Calculated properties

aluminum nitride, Os replacing Al, charge +2, spin 1/2, about Cs symmetry, nucleus: Os with 4 N at 1.87 to 2.01 Å, part of the defect and with the most spin by PBEsol on HSE06 geometries (remark: transition-metal guests' couplings missed their lab check; much of the isotropic part may be the PAW potential's error; the PAW potential made test molecules' isotropic parts too large; the orbital term is left out, and may be large; the isotropic part lacks core polarization) -> ¹⁸⁹Os isotropic hyperfine coupling constant -155 MHz
cubic yttrium oxide, defect pair of Ca replacing Y and Ge replacing Y, charge +2, spin 1, on the Y site with 6 O at a mean 2.28 Å and the Y site with 6 O at a mean 2.28 Å, about C1 symmetry, nucleus: O with 4 Y at 2.21 to 2.37 Å, 6.49 Å from the atom with the most spin by HSE06 -> isotropic hyperfine parameter a for ¹⁷O -8.17 MHz, ¹⁷O anisotropic hfi parameter (A∥ − a)/2 -7.45 MHz, electric quadrupole interaction constant eQV_zz/h of O-17 -1.32 MHz, EFG asymmetry (V_xx − V_yy)/V_zz 0.72, Voronoi spin population of the atom 0.086 electrons, s-orbital spin population in the atom's PAW sphere 0.003 electrons
the reaction Al(N(CH3)2)Br2* → Al(N(CH3)2)Br* + Br* on Al-terminated D023-ZrAl3(110) by RPBE//rev-vdW-DF2 (remark: this method puts whole depositions too far uphill) -> reaction energy relative to isolated adsorbed species, without coadsorbate interactions -0.22 eV
Sn impurity at the coincidence-matched Ru(0001)/Ta(110) (bcc) heterointerface, Γ = 1/0.76 atoms/nm², 6:5 interface supercell, twisted by 19.5°, Ta lattice strained 0.2% and -1.8% by r²SCAN (remark: not checked against measurements; an idealized interface, with no sites tried inside the Ta) -> E_seg,min (from a bulk Ru substitutional site, negative if bound) -0.41 eV
m-HfO2(001) on a-SiO2, interstitial H (charge +1; 1.3 Å into the amorphous SiO2 from the interface; nearest its centre are H at 0.0 Å, O at 1.0 Å and Si at 2.3 Å) in a stack by PBEsol on HSE06 geometries (remark: atoms' shifts narrowly missed their lab check; one small model of the interface) -> initial-state O 1s BE shift due to the defect for the atom with the 3rd highest of 3 distinct values 3.3 Å from its center 0.24 eV, defect-induced chemical shift of the oxygen 1s binding energy (initial state, one atom, 2nd highest value among 3 environments at 3.3 Å from the defect centre) 0.30 eV, defect-induced O 1s core-level binding energy shift (initial-state approximation, single atom at 3.3 Å from the defect centre, highest-valued of 3 groups there) 0.42 eV, initial-state O 1s binding energy shift due to the defect, for a single atom 3.4 Å from the defect centre 0.66 eV, initial-state O 1s core-electron binding energy shift (ΔCEBE) induced by the defect on one atom lying 3.7 Å from its centre, the lower in value of 2 classes at that radius 0.31 eV, defect-induced ΔE_B(O 1s) (initial state, one atom 3.7 Å from the defect center, higher of 2 distinct values there) 0.38 eV
a free-standing (0001) film of 4 cation layers cut from hexagonal (P-3m1) La2O3, indexed on a 3.9 × 3.9 × 6.1 Å cell, 2×2 cell, with 3 HF taken up on each face per 53 Å² cell by r2SCAN+rVV10 (remark: not checked against measurements; the film left that phase as it relaxed, and what it became depends on the search; the phase may yet survive in DFT) -> cation Bader charge averaged over cation layer 1 on both sides (layer 1 = outermost) 2.16 e, cation Bader charge averaged over cation layer 2 on both sides (layer 1 = outermost) 2.12 e
Al(CH3)3* on Al-terminated Al3Ta(110) precovered by N(CH3)2* at 3.6 nm⁻², surface cell area 1.4 nm² by rev-vdW-DF2 (remark: this method missed its lab check on clean surfaces; it may split as it lands; an adsorbed state may be short-lived; it binds differently on the clean surface) -> change in adsorption energy relative to the clean surface (positive = weaker binding) 0.65 eV
aqueous-phase H3PO4 attack cleaving the Sn–N linkage of the Sn(OH)3-NHSn(OH)3 cluster representing an oxidized tin nitride surface, 3 additional explicit waters, etchant concentration 1 mol/L, via initial coordination of the entering group to the metal by ωB97M-V/SMD//B3LYP-D4 (remark: this method missed its lab check; includes the metal's uptake of water; the metal may hold too few waters; forms with a further bridge, which can be much lower, were left out) -> reactant-complex free energy at 25 °C, referenced to the free reactants -102.7 kJ mol⁻¹, Gibbs free energy difference ΔG at 25 °C of transition state 1 (Sn-O formation accompanied by H transfer) with respect to the sum of the isolated reactants -96.6 kJ mol⁻¹, free energy of the product complex with respect to the isolated reactants at 25 °C -145.1 kJ mol⁻¹